First-principles data

Crystal	Symmetry	Case	Theory	Remark	Theoretical forbidden gap width at the crystal surface [eV]
BaCo2(AsO4)2 (BCAO)	No. 148	(0001) facet, terminated by half a plane of Ba over O	r2SCAN+U	-	2.95
(100) V2CuBaO7 surface	No. 62	terminated by O over O and V	r2SCAN	-	1.03
(041) InScZnSe3 surface	No. 63	terminated by half a plane of ScSe4 over In	r2SCAN+rVV10	-	1.09
TmTaO4 (thulium tantalate)	No. 13	(11-1) facet, terminated by O over 2 O	r2SCAN	4f levels left out	4.31
(20-1) X2-erbium monosilicate surface	No. 15	terminated by O over O	r2SCAN	4f levels left out	4.72
(100) SmSF surface	No. 129	terminated by half a plane of SmSF over SmSF	r2SCAN	4f levels left out	1.65
(10-10) Ga3Sr3SbSi2O14 surface	No. 150	terminated by O over Sr	r2SCAN	-	3.05
(010) SnPtS surface	No. 29	terminated by S over Pt	r2SCAN	-	0.61
Na3Fe(CO3)(PO4)	P21/m	(010) surface, ending in half a plane of Na over O	r2SCAN+U	-	3.00
(100) Mo2Dy2O7 surface	No. 88	terminated by half a plane of O over half a plane of DyMo, half a plane of O and DyMoO3	r2SCAN+U	4f levels left out	0.85
ferrous pseudobrookite (iron dititanate)	-	(023) facet, terminated by O over O, O and O	r2SCAN+U	-	0.94
LaCuNb2O7Br	P4/mmm	(001) surface, ending in half a plane of CuBr over O	r2SCAN	-	0.00